Simulation summary

Q: What does SCAN give for rhombohedral In$_3$ScO$_6$ (indium scandium oxide) [R32]?
A: The electron band mass is 0.29 mₑ.

Q: What does WC give for monoclinic HfSnGeSi$_3$N$_8$ [Pm] (pressurized to 4.5 GPa)?
A: The electron band mass is 0.41 mₑ.

Task: estimate the r2SCAN meta-GGA result for tetragonal K$_3$TaO$_8$ (potassium tantalum oxide) [I-42m] (+0.8% equibiaxial strain in (001)).
Answer: electron band mass 1.53 mₑ

Q: What does r2SCAN meta-GGA give for monoclinic RbBSe$_3$ [P2$_1$/c]?
A: The electron band mass is 1.03 mₑ.

Q: What does GFN1-xTB (tight binding) give for trigonal GeSi$_5$ [P3m1] (+2% equibiaxial strain in (0001))?
A: The electron band mass is 0.32 mₑ.

Task: estimate the r2SCAN meta-GGA result for cubic AlLaO3 [Pm-3m] (+1% uniaxial strain along [110]).
Answer: electron band mass 0.55 mₑ

Q: What does DFT-LDA give for K2S2O4ClF [Pm] (-1% uniaxial strain along [100]) (remark: doubtful: it relaxed to a cell whose proportions differ from the given one's by over 8%)?
A: The electron band mass is 0.31 mₑ.

Q: What does GGA-PBE give for triclinic ScInSiGeO$_7$ [P1]?
A: The electron band mass is 0.44 mₑ.

Q: What does r2SCAN meta-GGA give for cubic Rb$_2$AgBiCl$_6$ (rubidium silver bismuth chloride) [Fm-3m]?
A: The electron band mass is 0.38 mₑ.

Task: estimate the TPSS result for tetragonal CaPbHf$_2$O$_6$ (calcium lead hafnium oxide) [P4/mmm] (constrained to the SrPbHf$_2$O$_6$ lattice) (remark: doubtful).
Answer: electron band mass 0.46 mₑ

Task: estimate the GGA-PBE result for HfSnS4 [Pc].
Answer: electron band mass 0.53 mₑ

Task: estimate the GGA-PBEsol result for an isolated sheet of NbOBrI (biaxially strained in plane by -0.75%).
Answer: electron band mass 0.61 mₑ

Task: estimate the TPSS result for monoclinic Sc$_2$TaNbO$_8$ (scandium tantalum niobium oxide) [P2].
Answer: electron band mass 1.97 mₑ

Task: estimate the TPSS result for trigonal ZnSiN$_2$ [P3m1].
Answer: electron band mass 0.22 mₑ

Q: What does r2SCAN meta-GGA give for WMoS2Se2 [P-6m2]?
A: The electron band mass is 0.62 mₑ.

Q: What does DFT-LDA give for a sheet of PbCl2?
A: The electron band mass is 0.38 mₑ.